DFT results

formula & symmetry & theory & remark & LuN–LaN mixing energy (Fm-3m endmembers as reference) [meV atom⁻¹] \\
\hline
tetragonal LaLuN$_{2}$ & P4/mmm, tetragonal & HSE & doubtful: it includes the strain energy of another functional's geometry & 194.9 \\